{"compound": "one F guest atom on free-standing monolayer 1H-MoS2 with a top-and-bottom pair of V_S (closest possible)", "method": "RPBE-D3(0) on r2SCAN+rVV10 geometries", "remark": "barely checked against measurements", "binding energy at the most stable site (relative to the free atom, positive if bound) [eV]": 4.12, "deepest-site energy with respect to half a F2 molecule [eV]": -3.14, "energy relative to an adatom on the pristine sheet, at its deepest site [eV]": -2.68}